formula & space group & functional & remark & largest spin moment on one atom [μB] \\
\hline
Mn2AlTaO6 & Fm-3m & PBEsol+U & not the ground state & 4.761 \\